- Sc2InAlN4 (R3m): vdW-DF3-opt2 hole eff. mass (directional harmonic avg.) 0.616 m₀
- AuNiO2 (R-3m): WC (remark: without LO-TO splitting) maximum zone-center phonon frequency (no LO-TO splitting) 582 cm⁻¹